PBEsol predicts that the (11-20) surface of InAl3PAs3 (R3m) (8.1 Å film) has an ionization energy of 5.4 eV.
PBEsol predicts that the (001) surface of YAgSe2 (P-421m) (8.6 Å film) has an ionization energy of 5.6 eV.
r2SCAN+SOC gives the (11-20) surface of hexagonal Ba₂SiSnZn₂ (P-6m2) (9.0 Å thick layer) an ionization energy of 3.2 eV.
HSE03 gives the (10-10) surface of hexagonal CdMgS₃Zn (P6₃mc) (10.3 Å thick layer) an ionization energy of 4.7 eV.
HISS predicts that the (010) surface of orthorhombic Sc₂Se₃ (Fddd) (5.4 Å thick layer) has an ionization energy of 6.4 eV.
PBEsol predicts that a two-dimensional crystal of Hf₃S₂Se₈Zr₂ has an ionization energy of 5.6 eV.
r2SCAN+rVV10 gives the (010) surface of monoclinic Cs₂Hg₂SnTe₄ (C2/m) (9.4 Å thick layer) an ionization energy of 3.9 eV.
PBEsol gives the (100) surface of monoclinic CK₂N₂ (C2/m) (5.4 Å thick layer) an ionization energy of 2.7 eV.
WC predicts that the (11-20) surface of trigonal LaO₆PbSb (P312) (10.9 Å thick layer) has an ionization energy of 6.8 eV.
r2SCAN+rVV10 gives the (100) surface of Mg2SnSiP4 (I-4) (8.7 Å film) an ionization energy of 5.1 eV.
PBEsol gives the (100) surface of tetragonal GaInNa₂Se₄ (I-4) (10.1 Å thick layer) an ionization energy of 5.4 eV.
optB88-vdW predicts that the (110) surface of In2AlAs3 (Cmc21) (4.1 Å film) has an ionization energy of 5.6 eV.
PBEsol predicts that the (010) surface of Cs2Se (Fdd2) (9.6 Å film) has an ionization energy of 2.7 eV.
HSE06 gives the (010) surface of monoclinic CKN (Cc) (10.9 Å thick layer) an ionization energy of 7.1 eV.
BLYP predicts that the (110) surface of Sr2OsH6 (Fm-3m) (5.3 Å film) has an ionization energy of 3.3 eV.
LDA predicts that a two-dimensional crystal of tetragonal F₄In₂Pb (I4/mmm) (2 layers thick) has an ionization energy of 4.9 eV.
HSE06 gives the (100) surface of orthorhombic GeSi₅ (Pmn2₁) (H-terminated 7.7 Å slab) an ionization energy of 5.1 eV.
HSE12 predicts that a two-dimensional crystal of trigonal CdI₆Pb₂ (P-31m) (2 layers thick) has an ionization energy of 7.0 eV.
HSE06 predicts that a (100)-oriented film of O₄SrTe (thickness of about 8 Å, with substitution of the outermost O by Se) has an ionization energy of 6.4 eV.
r²SCAN predicts that the (110) surface of cubic BaF₂ (6.5 Å thick layer) has an ionization energy of 6.5 eV.
HSE12s gives the (110) surface of orthorhombic Ag₂BiSbSe₄ (Imma) (14.3 Å thick layer) an ionization energy of 4.6 eV.
r²SCAN gives the (101) surface of tetragonal GeMn₂Se₄ (I-42m) (15.2 Å thick layer) (remark: not the ground state) an ionization energy of 5.8 eV.
PBEsol predicts that the (010) surface of monoclinic AgBi₂FS₃ (P2₁/m) (3.9 Å thick layer) has an ionization energy of 5.5 eV.
WC predicts that the (11-20) surface of InGaP2 (R-3m) (6.0 Å film) has an ionization energy of 4.7 eV.
BEEF-vdW predicts that the (100) surface of tetragonal Al₂AsInP₂ (I-4m2) (4.0 Å thick layer) has an ionization energy of 5.8 eV.
HISS gives the (0001) surface of rhombohedral MgO₃Zr (R-3) (9.4 Å thick layer) an ionization energy of 7.3 eV.
PBEsol gives the (110) surface of Rb2PdCl3I (Amm2) (10.3 Å film) an ionization energy of 5.1 eV.
PBEsol predicts that the (100) surface of tetragonal Hg₅S₂Te₃ (I-4m2) (8.9 Å thick layer) (remark: doubtful: the cells may differ in a second way, such as a distortion that only some of them made, so their differences needn't come from the stated change) has an ionization energy of 5.0 eV.
PBEsol gives the (110) surface of B2PAs (I-42d) (8.2 Å film) an ionization energy of 5.5 eV.
r²SCAN predicts that the (001) surface of orthorhombic Cl₃RbSr (Pnma) (15.2 Å thick layer) has an ionization energy of 7.1 eV.
r2SCAN+rVV10 gives the (111) surface of antifluorite Mg₂Si (3.7 Å thick layer) an ionization energy of 3.6 eV.
TASK predicts that the (100) surface of monoclinic Al₃Ga₂P₅ (C2) (12.9 Å thick layer) has an ionization energy of 5.3 eV.